Simulation summary

At the rVV10 level, Ta3V2CN4 in P3m1, No. 156 shows an E_form of -0.92 eV/atom.
According to MACE-MPA-0 (machine-learned potential), Ag2HgGeO4 in Ama2, No. 40 has a largest normal-mode wavenumber at the simulation cell's Brillouin-zone center of 654.2 1/cm and a total energy with respect to the Fmm2-ordered phase of 12.33 meV/atom.
At the HSE level, MgAl2Se4 in I-42m, No. 121 shows a density of 3.700 g/cm³ and a mean nearest-neighbour distance of 2.431 Å.
At the MACE-MPA-0 (machine-learned potential) level, MnFe4 in C2/m shows a lowest optical phonon frequency at Γ (imaginary shown as negative) of 121.7 1/cm.
According to GGA-PBEsol, LuYO4 in Cm, No. 8 has a hole eff. mass (directional harmonic avg.) of 1.971 m0.
At the GGA-PBEsol level, antifluorite Mg2Ge in Fm-3m, No. 225 shows an average volume per atom of 21.5 Å3/atom.
According to MACE-MPA-0 (machine-learned potential), Zr6IrSb2 in P-62m (-1.2% biaxial strain in the (0001) plane) has an average volume per atom of 21.5 Å3/atom.
At the r²SCAN level, NaAlTe2 in P-3m1, No. 164 shows an elastic constant C13 of 16.76 GPa, an elastic constant C33 of 61.91 GPa, an elastic constant C44 of 17.86 GPa, a Poisson's ratio ν_H in the Hill approximation of 0.260, a speed of sound (longitudinal, polycrystalline) of 3.826 km s⁻¹ and a shear sound speed (polycrystalline) of 2.180 km s⁻¹.